V3W13 (space group Amm2)
functional: r²SCAN
density of states at the Fermi level with spin-orbit coupling: 0.37 per eV per atom
cohesion energy calculated with SO coupling: 7.11 eV/atom

Ta4MoAs4 (space group I4/m)
functional: r²SCAN
real part of the dielectric function at 633 nm: 4.4
dielectric loss factor ε″ at 633 nm wavelength: 20